Simulation summary

- NaCaClBr2 (Cmcm), (100) surface, 6.2 Å film: HSEsol ionisation energy 6.4 eV